{"formula": "hexagonal Pd₂Ge", "sg": "#189", "xc": "LAK", "DOS within ~0.2 eV of EF [states/eV per atom]": 0.226}
{"formula": "trigonal Hf₂ZrS₃Se₃", "sg": "#156", "case": "at 0.5 GPa", "xc": "rVV10", "volume [A^3/atom]": 24}
{"formula": "trigonal BaV₂PdO₈", "sg": "#147", "case": "+2% biaxial strain in the (11-20) plane, other dimensions held", "xc": "r²SCAN", "average nearest-neighbor distance [Å]": 1.831, "smallest first-neighbour distance of vanadium [Å]": 1.658, "longest V bond length in the first coordination shell [Å]": 1.736}
{"formula": "tetragonal Ta₃Se₂", "sg": "#139", "xc": "r2SCAN+rVV10", "volume [A^3/atom]": 20}
{"formula": "trigonal SrPtSeO₆", "sg": "#149", "case": "on the lattice of SrPtWO6", "xc": "GGA-PBEsol", "lowest zone-center optical phonon frequency (negative if imaginary) [1/cm]": 112.1, "ε∞ (isotropic average)": 5.135, "static refractive index n(0) averaged over directions": 2.266, "Δn (ne − no)": -0.640}
{"formula": "tetragonal AuCu₄", "sg": "#87", "xc": "GGA-PBEsol", "DOS within ~0.2 eV of EF [states/eV per atom]": 0.297, "VRH shear modulus G [GPa]": 48.46, "E_Hill [GPa]": 132.8, "C11 [GPa]": 224.4, "C12 [GPa]": 131.6, "C13 [GPa]": 154.1}
{"formula": "trigonal La₂CN₂O₂", "sg": "#164", "xc": "r²SCAN", "remark": "doubtful", "lattice thermal conductivity κL along c at room temperature [W/m-K]": 4.746}
{"formula": "Cu3Au-type Au₃Li", "xc": "HSE", "formation enthalpy [eV/atom]": -0.3}
{"formula": "Ga3Al3N2As4", "sg": "P3m1", "xc": "MACE-MPA-0 (machine-learned potential)", "lowest zone-center optical phonon frequency (negative if imaginary) [1/cm]": 41.48}
{"formula": "tetragonal Y₂Al", "sg": "#140", "xc": "r2SCAN+rVV10+SOC", "DOS within ~0.2 eV of EF [states/eV per atom]": 1.356}
{"formula": "tetragonal Mg₂YFe₂", "sg": "#139", "xc": "WC", "DOS within ~0.2 eV of EF [states/eV per atom]": 0.733, "near-EF spin polarization [%]": -25.70, "max. atomic spin moment ms [μ_B]": 1.980}
{"formula": "ZnPbHgSnS4", "sg": "Pmm2", "xc": "AM05", "remark": "doubtful: it includes the strain energy of another functional's geometry", "Pb₂HgSnS₄–Zn₂HgSnS₄ mixing energy (Pmm2 endmembers as reference) [meV atom⁻¹]": 40.46}